formula	case	functional	remark	energy released per atom when isolated adatoms aggregate into the cluster (positive if exothermic) [eV]	binding energy of one atom to the rest of the adsorbed cluster, relative to an isolated adatom (positive if bound) [eV]	energy per atom relative to the bulk metal [eV]	cluster binding energy per atom with respect to atoms in vacuum (> 0 if bound) [eV]	E_3 + E_2 − EN (adsorbed clusters, N the total number of atoms) [eV]
Rh5/Ti(0001)	minimum-energy configuration found, non-reacted with the surface	r²SCAN+rVV10	this method missed its lab check; a larger cell may hold a lower, longer shape; the slab's magnetism may be an artefact	0.25	0.28	-0.77	6.56	0.28